Calculated properties

Ba2RhPtGa6 in R-3m; r²SCAN; σ_abs/V for a small spherical nanoparticle in water at λ = 400–700 nm 15 μm²/μm³; σ_abs/V for a small spherical nanoparticle in water at λ = 700–1350 nm 4.6 μm²/μm³
BaCaMg in P4/nmm; r²SCAN; barium electric field gradient (V_zz) 2.44 ×10²¹ V/m²; EFG asymmetry parameter η at the Ba site 0.00; magnitude of e²qQ/h at the Ba site 13.9 MHz; highest zero-field quadrupole resonance frequency of the Ba nuclei 6.95 MHz; calcium electric field gradient (V_zz) 0.27 ×10²¹ V/m²; EFG asymmetry parameter η at the Ca site 0.00
Hf5Rh6In in Immm; r²SCAN; partial DOS of Hf 5d states at E_F per eV and Hf atom 0.60; partial DOS of Rh 4d states at E_F per eV and Rh atom 0.47; partial DOS of In 5s states at E_F per eV and In atom 0.054; partial DOS of In 5p states at E_F per eV and In atom 0.31
RbLiInBr3 in P2_1/m; HSE06; calculated smallest direct gap 3.77 eV; calculated band gap including spin-orbit coupling 3.71 eV
RbKCdBr4 in P2_1/m; r2SCAN+rVV10 shifted to the HSE06 gap; index of refraction along b at a wavelength of 589 nm 1.74; refractive index n along [100] at λ = 589 nm 1.76; refractive index n for 589 nm light polarised normal to (001) 1.76
Mg3Cu2Ga9 in Immm; r²SCAN; plasma frequency ω_p 5.98 eV; rms Fermi velocity ⟨v_F²⟩^(1/2) 9.39 ×10⁵ m/s; resistivity–mean free path product (ρλ) 13.6 ×10⁻¹⁶ Ω m²; min. plasma freq. 5.23 eV; max. plasma freq. 6.73 eV; product of bulk resistivity and mean free path (ρ_0λ) along the optimal axis 11.0 ×10⁻¹⁶ Ω m²
La6InGa5 in Immm; r²SCAN; position of the reflectivity dip 630 nm; R at the reflectance dip 58 %
ZnGa12Al7 in R-3; r²SCAN; L* value 96; CIELAB a* 0.00; color parameter b* 0.00; CIELAB chroma 0.00